Computed values

r2SCAN predicts that the P vacancy at the In-core 90° Shockley partial in cubic InP (space group F-43m) (Burgers vector 1/6⟨112⟩, line along ⟨110⟩, glide plane (111), core structure: glide set, with the double-period reconstruction, one defect per 16.7 Å of line) (remark: this method missed its lab check in Si) has a binding energy to the dislocation (positive if they attract, charge 0) of 1.36 eV.
HSE06 on r2SCAN geometries predicts that interstitial Ni at the Si core of the Frank partial of vacancy type in SiC (space group P63mc) (4H polytype, Burgers vector 1/4[0001], line along ⟨11-20⟩, fault plane (0001), lowest core structure found, one defect per 12.3 Å of line) (remark: the same calculation in r2SCAN missed its lab check in Si; the clean core has a lower form, which was corrected for; the core shifts or is rebuilt, so it depends on the defects' spacing) has a binding energy to the dislocation (positive if they attract, Fermi level 0.59 eV above the valence band) of 3.84 eV and a binding energy to the dislocation (positive if they attract, Fermi level 2.27 eV above the valence band) of 2.35 eV.
HSE06 on r2SCAN geometries gives Mo_i at the core of the undissociated screw dislocation in cubic Si (space group Fd-3m) (Burgers vector 1/2⟨110⟩, line along ⟨110⟩, core structure: glide set, reconstructed with a double period, one defect per 15.4 Å of line) (remark: the same calculation in r2SCAN missed its lab check) a binding energy to the dislocation (positive if they attract, charge 0) of 0.73 eV.
r2SCAN predicts that H interstitial at the 30° Shockley partial dislocation in cubic C (space group Fd-3m) (Burgers vector 1/6⟨112⟩, line along ⟨110⟩, glide plane (111), core structure: glide set, with its core atoms paired along the line, one defect per 10.1 Å of line) (remark: this method missed its lab check in Si; the core shifts or is rebuilt, so it depends on the defects' spacing) has a binding energy to the dislocation (positive if they attract, charge 0) of 3.13 eV, a binding energy to the dislocation (positive if they attract, charge +1) of 2.54 eV and a binding energy to the dislocation (positive if they attract, charge -1) of 3.86 eV.
r2SCAN gives boron on the gallium sublattice at the Ga core of an undissociated 60° perfect dislocation in cubic GaAs (space group F-43m) (Burgers vector 1/2⟨110⟩, line along ⟨110⟩, glide plane (111), core structure: glide set, with a 5/7 ring and a single period, one defect per 16.0 Å of line) (remark: this method missed its lab check in Si) a binding energy to the dislocation (positive if they attract, Fermi level 0.16 eV above the valence band) of 0.75 eV and a binding energy to the dislocation (positive if they attract, Fermi level 0.72 eV above the valence band) of 0.75 eV.
HSE06 on r2SCAN geometries gives Cd-site Al at the 30° Te-core Shockley partial in cubic CdTe (space group F-43m) (b = (1/6)⟨112⟩, line along ⟨110⟩, gliding on (111), most stable core structure found, 18.5 Å of dislocation line per defect) (remark: the same calculation in r2SCAN missed its lab check in Si; includes the potential of a charged line, which depends on the cell) a binding energy to the dislocation (positive if they attract, Fermi level 0.82 eV above the valence band) of 0.54 eV and a binding energy to the dislocation (positive if they attract, Fermi level 1.46 eV above the valence band) of 0.54 eV.
dielectric-dependent r2SCAN hybrid on r2SCAN geometries predicts that Ge-site Pd impurity at the 30-degree Shockley partial dislocation in cubic Ge (space group Fd-3m) (Burgers vector 1/6⟨112⟩, line along ⟨110⟩, glide plane (111), core structure: glide set, with its core atoms paired along the line, one defect per 16.1 Å of line) (remark: the same calculation in r2SCAN missed its lab check in Si; an electronic state is unsure) has a binding energy to the dislocation (positive if they attract, Fermi level at mid-gap, charge -1 at the core and 0 in the bulk) of 1.10 eV.
r2SCAN on PBEsol geometries gives Sn on Mo's site at the ⟨100⟩ edge dislocation in Mo (space group Im-3m) (Burgers vector ⟨100⟩, line along ⟨011⟩, glide plane (011), one defect per 8.9 Å of line) (remark: this method missed its lab check in other metals) a binding energy to the dislocation (positive if they attract) of 1.45 eV.
r2SCAN predicts that Cu on Ga's site at the perfect basal screw dislocation in GaN (space group P63mc) (Burgers vector 1/3⟨11-20⟩, line along ⟨11-20⟩, core structure: shuffle set, in the middle of a six-membered ring, one defect per 12.7 Å of line) (remark: this method missed its lab check in Si) has a binding energy to the dislocation (positive if they attract, charge -1) of 1.28 eV and a binding energy to the dislocation (positive if they attract, charge 0) of 1.22 eV.
r2SCAN on PBEsol geometries predicts that Zr replacing Ta at a ⟨100⟩ dislocation of edge character in cubic Ta (space group Im-3m) (dislocation with b = ⟨100⟩ lying along ⟨011⟩ in the (011) slip plane, defect–image distance 9.3 Å along the line) (remark: this method missed its lab check) has a binding energy to the dislocation (positive if they attract) of 1.32 eV.
RPBE on PBEsol geometries predicts that Os solute substituting for Al at the edge dislocation with Burgers vector 1/2⟨110⟩ in cubic Al (space group Fm-3m) (b = 1/2⟨110⟩, ξ ∥ ⟨112⟩, (111) glide plane, defect repeated periodically every 9.8 Å along the line) (remark: the same calculation in r2SCAN missed its lab check) has a binding energy to the dislocation (positive if they attract) of 0.22 eV.
r2SCAN on PBEsol geometries predicts that Si_Au at the 60° 1/2⟨110⟩ dislocation in cubic Au (space group Fm-3m) (b = 1/2⟨110⟩, ξ ∥ ⟨110⟩, (111) glide plane, defect repeated periodically every 8.7 Å along the line) (remark: this method missed its lab check in other metals) has a binding energy to the dislocation (positive if they attract) of 0.32 eV.